Simulation summary

Task: estimate the r²SCAN result for tetragonal Ti2TaO6 (space group No. 136).
Answer: bulk modulus 231 GPa

Task: estimate the HSE06 result for triclinic Sr9Ta5TeO24 (space group No. 1).
Answer: calculated band gap 3.94 eV

Q: What does r²SCAN give for triclinic Na7Nb2O9 (space group No. 2) (remark: the magnetic order is undecided)?
A: The largest atomic moment is 0.86 μB, the magnetisation is 0.05 T and the lead of parallel spins over the best other order is -0.2 meV per magnetic atom.

Q: What does r2SCAN+rVV10 give for Sc2SnO2 (space group I4/mmm)?
A: The share of the equilibrium shape on {001} is 0.0 %.

Q: What does r2SCAN+U give for Mo17O24 (space group R-3)?
A: The bulk modulus is 184 GPa.

Q: What does r²SCAN give for triclinic VSbO5 (space group No. 2)?
A: The volume is 14.3 Å³/atom.

Task: estimate the r2SCAN+rVV10 result for the (101) surface of CdZnSn2N4 (space group I-4) (remark: may be polar).
Answer: surface energy 2.21 J/m2

Q: What does r2SCAN+U+rVV10 give for monoclinic Ca3CoHfO6 (space group No. 15)?
A: The density is 5.37 g/cm³ and the energy above competing phases is 116 meV/atom.